Calculated properties

crystal	system	method	remark	lower limit of log10 of the uptake rate on Cu(111) over that on SiO2 (150 °C)	upper limit of log10 of the uptake rate on Cu(111) over that on SiO2 (150 °C)
clean copper (111) versus OH-terminated amorphous SiO$_2$ (4.1 OH/nm²)	initial uptake of tetrakis(dimethylamido)hafnium after the inhibitor methanesulfonic acid (100 Pa; a full layer wherever it stays), precursor partial pressure 10 Pa	transition-state theory on rev-vdW-DF2//r2SCAN+rVV10 (no better than guessing on published processes)	this method missed its lab check on sticking probabilities; first steps on ideal surfaces, not a film's selectivity; one patch of a glass that a learned potential made; the limits are for a further step that takes 1 s or no time; the slab has a lower form; this approach missed its lab check on selectivity; uptake on Cu(111) is rough; uptake on SiO2 is rough	-2.1	21.5